Simulation summary

hybrid DFT (HSE06) run on OZn, magnesium–gallium complex (Mg_Zn–Ga_Zn) finished: E_b (positive if bound) for Fermi level at the valence band maximum = -0.01 eV, E_b (positive if bound) for Fermi level in the middle of the gap = -0.01 eV, E_b (positive if bound) for Fermi level at the conduction band minimum = -0.01 eV, E_b (positive if bound) for neutral defects = -0.01 eV
hybrid DFT (HSE06) run on α-quartz SiO2 [P3221], Ge on Si's site next to N on O's site finished: E_b (positive if bound) for neutral defects = 0.31 eV
DFT (r2SCAN) run on Si, gallium–gold complex (Ga_Si–Au_Si) finished: E_b (positive if bound) for Au_Si (q = +1) + Ga_Si (q = -1) → (Au_Si–Ga_Si) (q = 0) = 0.88 eV, E_b (positive if bound) for Au_Si (q = 0) + Ga_Si (q = -1) → (Au_Si–Ga_Si) (q = -1) = 0.45 eV, E_b (positive if bound) for Au_Si (q = -1) + Ga_Si (q = -1) → (Au_Si–Ga_Si) (q = -2) = 0.07 eV
hybrid DFT (HSE06) run on monoclinic O2Zr, magnesium–fluorine complex (Mg_Zr–F_O) (remark: the host may rearrange around F_O–Mg_Zr(+1)) finished: E_b (positive if bound) for F_O (q = +1) + Mg_Zr (q = 0) → (F_O–Mg_Zr) (q = +1) = 0.47 eV
PBE0 run on ordered Hf0.5Zr0.5O2 [No. 7], scandium–scandium complex (Sc_Hf–Sc_Hf), an ordered alloy finished: E_b (positive if bound) for Sc_Hf (q = 0) + Sc_Hf (q = 0) → (Sc_Hf–Sc_Hf) (q = 0) = 1.08 eV, E_b (positive if bound) for Sc_Hf (q = -1) + Sc_Hf (q = -1) → (Sc_Hf–Sc_Hf) (q = -2) = -0.15 eV
PBE0 run on alpha-Al2O3 [No. 167], copper–lanthanum complex (Cu_i–La_Al) finished: E_b (positive if bound) for La_Al (q = 0) + Cu_i (q = +3) → (La_Al–Cu_i) (q = +3) = 0.39 eV, E_b (positive if bound) for La_Al (q = 0) + Cu_i (q = +1) → (La_Al–Cu_i) (q = +1) = 0.33 eV
hybrid DFT (HSE06) run on HfO2 [No. 29], hydrogen–scandium complex (H_i–Sc_Hf) (remark: the host may rearrange around Sc_Hf(+1)) finished: E_b (positive if bound) for Fermi level at the host's own trapped hole's level = 0.06 eV
hybrid DFT (HSE06) run on GaInO4Zn [No. 10], tungsten–tin complex (W_In–Sn_Ga), an ordered alloy (remark: Sn_Ga–W_In(+2) can rearrange into a lower defect) finished: E_b (positive if bound) for Sn_Ga (q = +1) + W_In (q = +1) → (Sn_Ga–W_In) (q = +2) = -0.28 eV